Calculated properties

1. zinc-blende ZnS (space group F-43m), Na on Zn's site, charge -1, atom: S with 3 Zn at 2.28 Å and 1 Na at 2.55 Å, 2.6 Å from the defect: DFT-r2SCAN ground-state q<sub>Bader</sub>(S) -1.02 e, defect-induced change in the Bader charge on sulfur -0.08 e